hybrid DFT (HSE06) gives fcc gold (remark: not checked against measurements) a G/A (ballistic) across (001) of 0.857 ×10¹⁵ S/m², a G/A (ballistic) across (110) of 0.899 ×10¹⁵ S/m², a G/A (ballistic) across (111) of 0.844 ×10¹⁵ S/m² and a direction-averaged specific Sharvin conductance of 0.875 ×10¹⁵ S/m².
collision-limit rate theory on CCSD(T)//ωB97X-D3(BJ) predicts that the vapor-phase conversion of MoI4 and AlCl3 into MoClI3 and AlCl2I by exchange of ligands (remark: not checked against measurements; no saddle was found, and the real rate may be far lower) has an upper-bound log₁₀[k_∞(100 °C)/(cm³ molec⁻¹ s⁻¹)] of -12.3, an upper-bound log₁₀[k_∞(200 °C)/(cm³ molec⁻¹ s⁻¹)] of -11.4, an upper-bound log₁₀[k_∞(300 °C)/(cm³ molec⁻¹ s⁻¹)] of -10.8 and an upper-bound log₁₀[k_∞(400 °C)/(cm³ molec⁻¹ s⁻¹)] of -10.4.